Simulation summary

* a-SiO2 at a surface coverage of 4.1 OH/nm², reaction (O)2Zr(C5H5)(NMe2)* + H2O → (O)2Zr(C5H5)(OH)* + HNMe2 (co-reactant's ligand exchange; following O-H* + ZrCp(NMe2)3 → O-Zr(C5H5)(NMe2)2* + HNMe2 and then O-H* + O-Zr(C5H5)(NMe2)2* → (O)2Zr(C5H5)(NMe2)* + HNMe2; the grafted Zr is bonded to two O of the surface), simulation box cross-sectional area: 1.45 nm2: HSE06-D3(BJ)//r2SCAN+rVV10 (remark: r2SCAN+rVV10 missed its lab check on barriers; a higher saddle may lie on the way; one patch of a glass that a learned potential made; the reference surface relaxed to a lower form) activation barrier (from the adsorbed state) 0.64 eV, transition-state energy (relative to the separated reactants) -0.01 eV, reverse barrier (from the adsorbed products) 0.95 eV, overall barrier (largest rise from any state to a later one, desorption included) 0.64 eV
* clean Ge(111) 2×2 surface with Ge adatoms, reaction Si3H8(g) → Si2H5* + SiH3* (dissociative adsorption; Si2H5 goes to the Ge rest atom and SiH3 to the Ge adatom) at an adatom and the nearest rest atom (bare Ge and bare Ge), slab model with a 1.66 nm² lateral cell: RPBE//r2SCAN+rVV10 (remark: r2SCAN+rVV10 missed its lab check on barriers) activation barrier (from the adsorbed state) 0.85 eV, transition-state energy (relative to the separated reactants) 1.11 eV, reverse barrier 1.57 eV, overall barrier (largest rise from any state to a later one) 1.11 eV
* InAs(110) clean surface, reaction H2Se(g) → SeH* + H* (dissociative adsorption; SeH goes to the In atom and H to the As atom) at two bonded surface atoms (bare In and bare As), slab model with a 1.57 nm² lateral cell: ωB97M-V//r2SCAN+rVV10 (remark: r2SCAN+rVV10 missed its lab check on barriers) activation barrier (from the adsorbed state) 0.96 eV, transition-state energy (relative to the separated reactants) 0.24 eV, reverse barrier 1.33 eV
* RuAl(110), terrace coverage 4.0 Cl/nm², etch step *RuCl2 + *Cl → RuCl3(g) (the Ru is an adatom, and takes Cl from the terrace), periodic surface cell, 1.00 nm² in area: rev-vdW-DF2//r2SCAN+rVV10 (remark: not checked against measurements; its electronic state is in doubt; r2SCAN+rVV10's magnetism here may be an artefact) activation barrier 0.92 eV, reverse barrier (from an intermediate) 0.20 eV
* uncovered Ta(110) surface, reaction TaCl5 → TaCl4* + Cl* (dissociative adsorption), slab model with a 1.23 nm² lateral cell: r2SCAN+rVV10 (remark: this method missed its lab check on barriers; no saddle was found; the barrier from the intact adsorbed state is unknown) activation barrier (from the start of the path) 0.00 eV
* β-Si3N4(0001) with mixed NH2 (6.0 per nm²) and NH (6.0 per nm²) termination, reaction N-SiH(NMe2)2* + NH2 → N-SiH(NH2)(NMe2)* + NMe2 (ligand's substitution by a radical; following N-H* + SiH(NMe2)3 → N-SiH(NMe2)2* + HNMe2; the grafted Si is bonded to one NH of the surface), slab model with a 1.50 nm² lateral cell: HSE06-D3(BJ)//r2SCAN+rVV10 with a CCSD(T) cluster correction (remark: not checked against measurements; a barrierless path may exist; an electron probably moves on adsorption; the surface has already gained unpaired spins) activation barrier (from the adsorbed state) 0.41 eV
* F-terminated Si0.5Ge0.5(100)-(2×1) surface with one F per dimer atom, etch step (*Si)2(*SiF)GeF + HF(g) → (*Si)2GeF2 + *SiHF (HF breaking the Ge-Si dimer bond), Ge site, starting bonds (Å): F 1.74, Si 2.40, Si 2.41, Si 2.46, cell 1.22 nm²: ωB97M-V//r2SCAN+rVV10 (remark: r2SCAN+rVV10 missed its lab check on barriers; one random arrangement of the alloy) activation barrier (from the adsorbed state) 1.86 eV
* amorphous In2O3, reaction In-O + NH3 → In-NH2 + H-O of one molecule with one In-O bond, at one 2.1 Å bond picked for a low transition state, with the attacked In bonded to 5 O, and the leaving O to 4 In at angles of 109°, 122° and 123° to the bond: r2SCAN+rVV10 (remark: barely checked against measurements; a learned potential made the glass; other bonds change too; probably about 0.2 eV too low, to judge by coupled cluster on molecules; the search is unsure in glasses with a metal; includes the molecule's move from another atom, where it may react more easily; leaves out any barrier to the bond's final parting) activation barrier (from the molecule's lowest state beside the bond) 0.18 eV
* hydroxylated monoclinic HfO2(-111) with 2.3 terminal OH, 2.3 bridging OH and 2.3 H2O per nm², reaction O-H* + ZrCp(NMe2)3 → O-Zr(C5H5)(NMe2)2* + HNMe2 (first ligand exchange), slab model with a 1.31 nm² lateral cell: rev-vdW-DF2//r2SCAN+rVV10 (remark: r2SCAN+rVV10 missed its lab check on barriers) activation barrier (from the adsorbed state) 0.20 eV, transition-state energy (relative to the separated reactants) -0.68 eV, reverse barrier (from the adsorbed products) 0.31 eV
* fluorinated monoclinic ZrO2(-111), with 18.0 F per nm², ligand transfer F* + BCl3 → Cl* + BFCl2, which hands Cl to a top Zr atom (originally bonded to 5 F and 3 O; already with 1 Cl in place of as many F), 1.33 nm² cell: RPBE//r2SCAN+rVV10 (remark: r2SCAN+rVV10 missed its lab check on barriers; a lower path may exist; a surface atom is also pulled from its site; the starting surface has a lower form; the surface is metastable, as it has a lower form) activation barrier (from the adsorbed state) 0.42 eV, transition-state energy (relative to the separated reactants) 0.73 eV, reverse barrier (from the adsorbed products) 0.92 eV, overall barrier (largest rise from any state to a later one, desorption included) 0.73 eV
* GaAs(110) clean surface, reaction PH3(g) → PH2* + H* (dissociative adsorption; PH2 goes to the Ga atom and H to the Bi atom) at two bonded surface atoms (bare Ga and bare Bi), slab model with a 1.35 nm² lateral cell: r2SCAN+rVV10 (remark: this method missed its lab check on barriers; a higher saddle may lie on the way) activation barrier (from the adsorbed state) 1.62 eV, transition-state energy (relative to the separated reactants) 0.82 eV, reverse barrier 0.73 eV
* bare Pt(111), reaction Ta(NMe2)5 → Ta(NMe2)4* + NMe2* (dissociative adsorption), 1.07 nm² cell: rev-vdW-DF2//r2SCAN+rVV10 (remark: r2SCAN+rVV10 missed its lab check on barriers; a higher saddle may lie on the way; crowded by its periodic images; its electronic state is in doubt; the saddle covers only a later part of the step; the saddle may be that of another motion) activation barrier (from an intermediate) 0.02 eV, transition-state energy (relative to the separated reactants) -1.43 eV, overall barrier (largest rise from any state to a later one) 0.02 eV
* (111)-oriented silicon in which every top surface atom carries one H atom, etch step (*Si)SiI3 + HF(g) → *SiH + SiI3F(g) (HF breaking the last Si-Si back bond), simulation box with 1.15 nm² in-plane area: HSE06-D3(BJ)//r2SCAN+rVV10 with a ωB97M-V cluster correction (remark: r2SCAN+rVV10 missed its lab check on barriers; a lower path may exist) activation barrier (from the adsorbed state) 2.26 eV, transition-state energy (relative to the separated reactants) 2.07 eV, reverse barrier (from the adsorbed products) 3.21 eV
* hydroxylated (0001) surface of hexagonal La2O3 with 10.0 OH groups per nm², reaction O-H* + AlMe3 → O-AlMe2* + CH4 (first ligand exchange), slab model with a 1.20 nm² lateral cell: RPBE//r2SCAN+rVV10 (remark: r2SCAN+rVV10 missed its lab check on barriers) activation barrier (from the adsorbed state) 0.83 eV, transition-state energy (relative to the separated reactants) -0.25 eV
* hydroxylated α-phase Al2O3(0001) at 15.3 bridging OH per nm², reaction O-H* + GeH4 → O-GeH3* + H2 (first ligand exchange), simulation box cross-sectional area: 1.37 nm2: HSE06-D3(BJ)//r2SCAN+rVV10 (remark: r2SCAN+rVV10 missed its lab check on barriers) activation barrier (from the adsorbed state) 2.08 eV, transition-state energy (relative to the separated reactants) 1.72 eV, reverse barrier (from the adsorbed products) 1.81 eV, overall barrier (largest rise from any state to a later one, desorption included) 2.08 eV
* (100)-oriented HfF4 surface, ligand transfer F* + HBr → Br* + HF, which hands Br to a top Hf atom (originally bonded to 6 F), periodic surface cell, 1.52 nm² in area: ωB97M-V//r2SCAN+rVV10 (remark: r2SCAN+rVV10 missed its lab check on barriers; a lower path may exist) activation barrier (from the adsorbed state) 0.68 eV, transition-state energy (relative to the separated reactants) 0.04 eV, reverse barrier (from the adsorbed products) 0.30 eV
* clean rutile TiO2(110) surface, ligand transfer O* + PCl3 → O-PCl2* + Cl*, which hands Cl to a top Ti atom (originally bonded to 5 O), periodic surface cell, 1.15 nm² in area: HSE06-D3(BJ)//r2SCAN+rVV10 (remark: not checked against measurements; a higher saddle may lie on the way; a lower path may exist; a spin crossing wasn't calculated; its electronic state is in doubt; other bonds change too; sensitive to the slab's thickness; the saddle covers only a later part of the step; the surface has already gained unpaired spins) activation barrier (from the adsorbed state) -0.01 eV, overall barrier (largest rise from any state to a later one) 0.00 eV
* clean GaAs(110) with its in-plane lattice constants changed by −1.5%, reaction AsH3(g) → AsH2* + H* (dissociative adsorption; AsH2 goes to the Ga atom and H to the As atom) at two bonded surface atoms (bare Ga and bare As), slab model with a 1.31 nm² lateral cell: rev-vdW-DF2//r2SCAN+rVV10 (remark: r2SCAN+rVV10 missed its lab check on barriers) activation barrier (from the adsorbed state) 1.08 eV, transition-state energy (relative to the separated reactants) 0.58 eV, reverse barrier 0.66 eV
* bare TiN(100), reaction CCTBA → CO* + C11H10Co2O5* (dissociative adsorption), 1.16 nm² cell: rev-vdW-DF2//r2SCAN+rVV10 (remark: r2SCAN+rVV10 missed its lab check on barriers) activation barrier (from the adsorbed state) 0.74 eV, transition-state energy (relative to the separated reactants) -1.39 eV, reverse barrier 0.68 eV, overall barrier (largest rise from any state to a later one) 0.74 eV
* amorphous La2Si2O7, reaction Si-O + HF → Si-F + H-O of one molecule with one Si-O bond, at one 1.64 Å bond picked for a low product, with the attacked Si bonded to 4 O, and the leaving O to 1 Si and 2 La at angles of 96° and 108° to the bond: r2SCAN+rVV10 (remark: barely checked against measurements; a learned potential made the glass; other bonds change too; probably about 0.2 eV too low, to judge by coupled cluster on molecules; the search is unsure in glasses with a metal; the highest of 2 saddles; includes the molecule's move from another atom, where it may react more easily; a higher saddle may lie on the way) activation barrier (from the molecule's lowest state beside the bond) 1.07 eV
* InSb(110) clean surface, reaction PH2C(CH3)3(g) → PHC(CH3)3* + H* (dissociative adsorption; PHC(CH3)3 goes to the In atom and H to the Sb atom) at two bonded surface atoms (bare In and bare Sb), slab model with a 1.80 nm² lateral cell: HSE06-D3(BJ)//r2SCAN+rVV10 (remark: r2SCAN+rVV10 missed its lab check on barriers) activation barrier (from the adsorbed state) 1.68 eV, transition-state energy (relative to the separated reactants) 0.41 eV, reverse barrier 0.93 eV
* clean GaN(10-10), reaction NH3(g) → NH2* + H* (dissociative adsorption; NH2 goes to the In atom and H to the N atom) at two bonded surface atoms (bare In and bare N), 1.32 nm² cell: rev-vdW-DF2//r2SCAN+rVV10 (remark: r2SCAN+rVV10 missed its lab check on barriers) activation barrier (from the adsorbed state) 0.83 eV, transition-state energy (relative to the separated reactants) -0.70 eV, reverse barrier 1.12 eV
* pristine GaN(10-10), etch step *NH2 + *NH → *N + NH3(g) (NH3 forming from NH2 and a neighbouring NH; once the site has reacted with 3 HBr), simulation box with 0.99 nm² in-plane area: rev-vdW-DF2//r2SCAN+rVV10 (remark: not checked against measurements; the initial surface may have a lower form) activation barrier 3.02 eV, reverse barrier (from the adsorbed products) 0.59 eV
* uncovered Cu(111) surface, reaction H2O → OH* + H* (dissociative adsorption), slab model with a 0.88 nm² lateral cell: r2SCAN+rVV10 (remark: this method missed its lab check on barriers) activation barrier (from the adsorbed state) 1.19 eV, transition-state energy (relative to the separated reactants) 0.76 eV, reverse barrier 1.33 eV, overall barrier (largest rise from any state to a later one) 1.19 eV
* hydroxylated rutile SnO2(110) with 4.7 terminal OH and 4.7 bridging OH per nm², reaction O-InEt2* + H2O → O-InEt(OH)* + C2H6 (co-reactant's ligand exchange; following O-H* + InEt3 → O-InEt2* + C2H6; the grafted In is bonded to one O and one OH of the surface), slab model with a 1.29 nm² lateral cell: rev-vdW-DF2//r2SCAN+rVV10 (remark: r2SCAN+rVV10 missed its lab check on barriers; a higher saddle may lie on the way; sensitive to the slab's thickness) activation barrier (from the adsorbed state) 0.99 eV, transition-state energy (relative to the separated reactants) 0.25 eV, reverse barrier (from an intermediate) 1.74 eV
* uncovered Au(111) surface, reaction H2 → H* + H* (dissociative adsorption), slab model with a 1.16 nm² lateral cell: RPBE//r2SCAN+rVV10 (remark: r2SCAN+rVV10 missed its lab check on barriers) activation barrier (from the adsorbed state) 1.18 eV, transition-state energy (relative to the separated reactants) 1.22 eV, reverse barrier 0.58 eV, overall barrier (largest rise from any state to a later one) 1.22 eV
* clean InN(0001)-2×2 with In adatoms, reaction N2H4(g) → N2H3* + H* (dissociative adsorption; N2H3 goes to the In rest atom and H to the In adatom) at an adatom and the nearest rest atom (bare In and bare In), 1.30 nm² cell: RPBE//r2SCAN+rVV10 (remark: r2SCAN+rVV10 missed its lab check on barriers; a structure isn't fully relaxed; its electronic state is in doubt; the surface has already gained unpaired spins) activation barrier (from the adsorbed state) 1.37 eV
* wurtzite ZnO(0001) with a bridging hydroxyl coverage of 5.6 OH/nm², reaction O-H* + O-InMe2* → (O)2InMe* + CH4 (later ligand exchange; following O-H* + InMe3 → O-InMe2* + CH4; the grafted In is bonded to one O and one OH of the surface), slab model with a 1.08 nm² lateral cell: rev-vdW-DF2//r2SCAN+rVV10 (remark: r2SCAN+rVV10 missed its lab check on barriers; may be largely strain; the polar slab has an unscreened field) activation barrier (from an intermediate) 0.98 eV, reverse barrier (from an intermediate) 0.76 eV
* AlN(10-10) with every surface Al capped by one OH and every surface N by one H, reaction O-H* + TiCl4 → O-TiCl3* + HCl (first ligand exchange), simulation box cross-sectional area: 0.93 nm2: HSE06-D3(BJ)//r2SCAN+rVV10 (remark: r2SCAN+rVV10 missed its lab check on barriers; a higher saddle may lie on the way; other bonds change too) activation barrier (from the adsorbed state) 0.91 eV, transition-state energy (relative to the separated reactants) -0.98 eV, reverse barrier (from an intermediate) 0.58 eV
* otherwise clean GaN(10-10), reaction CH3* + H* → CH4(g) (recombinative desorption) at two bonded surface atoms (B-CH3 and N-H), 1.32 nm² cell: r2SCAN+rVV10 (remark: this method missed its lab check on barriers) activation barrier 2.14 eV, reverse barrier (from the adsorbed products) 1.89 eV
* α-AlF3(01-12), five-coordinated site, ligand transfer F* + AlCl(CH3)2 → Cl* + AlF(CH3)2, which hands Cl to a top Al atom (originally bonded to 5 F), periodic surface cell, 1.92 nm² in area: ωB97M-V//r2SCAN+rVV10 (remark: r2SCAN+rVV10 missed its lab check on barriers; a lower path may exist; no saddle was found; the ligand ends on another atom) activation barrier (from the adsorbed state) 2.27 eV
* a-SiOₓ (x = 1.75, Si40O70 model), reaction Si-Si + HCl → Si-Cl + H-Si of one molecule with one Si-Si bond, at the bond with the most stable TS found: rev-vdW-DF2 on r2SCAN+rVV10 geometries (remark: barely checked against measurements; the glass is a bond-switching model; probably about 0.2 eV too low, to judge by coupled cluster on molecules) activation barrier (from the molecule's lowest state beside the bond) 1.50 eV